Simulation summary

| Formula | Space group | System | lab value | Theory | Theoretical band gap [eV] |
|---|---|---|---|---|---|
| rhombohedral Zr2WC2 | R3m | on the lattice of Ti2WC2 | - | hybrid DFT (HSE06) | 0.0 |
| wurtzite InN | P6_3mc | - | band gap 0.7 eV (300 K, direct) | rev-vdW-DF2 | 0.0 |
| monoclinic AgGeSeS2 | C2/m | +3% biaxial strain in the (001) plane | - | rVV10 | 0.0 |
| zinc blende BeS | - | +2% biaxial strain in the (110) plane, other dimensions held | unstrained BeS (F-43m): band gap 5.5 eV | DSH | 4.6 |